freestanding (011)-oriented Hf0.5Zr0.5O2 thin film 8 cation layers thick, cut from the ferroelectric orthorhombic Pca2_1 phase, bare slab with optimized in-plane lattice, c as the polar axis, Hf planes alternating with Zr planes, areas and positive/negative faces defined as cut by PBEsol on r²SCAN+rVV10 geometries (remark: not checked against measurements) -> parent bulk phase energy with the monoclinic (P21/c) bulk set to zero 55.2 meV per cation